formula  space group  system  functional  mean atomic volume [Å3/atom]
rhombohedral NaYAsBr  #160  (0001) plane strained biaxially by +1%  PET-OMAD-S (machine-learned potential)  26.8